r2SCAN on HSE06 geometries gives a gallium monovacancy paired with interstitial hydrogen in wurtzite gallium mononitride (charge -1, spin 1/2, about C1 symmetry, nucleus: Ga with 4 N at 1.93 to 1.96 Å, 1.93 Å from the atom with the most spin) a ⁶⁹Ga quadrupole coupling constant of 13.1 MHz and a net spin within the atom's Voronoi cell of -0.007 electrons.